Calculated properties

According to PBEsol, the (010) surface of Zn2NCl (space group Pna21) (10.9 Å film) has a VBM depth below vacuum of 6.30 eV.